Simulation summary

## Sr5Zn2 (space group C2/c)
r2SCAN results
formation energy from the elements: -0.09 eV/atom

## Y2NiP (space group Amm2)
HSE06 results
remark: doubtful: it includes the strain energy of another functional's geometry
formation energy from the elements: -1.10 eV/atom

## orthorhombic LaGe₅ (space group Immm, no. 71), neutral interstitial oxygen, 24 atoms/cell
PBEsol results
density of states N(E) averaged over approximately EF ± 0.4 eV: 0.410 states/eV per atom

## Zr6Fe7 (space group R-3m), (10-11) surface, 4.2 Å film
r2SCAN results
magnetic moment per atom: 0.94 μB/atom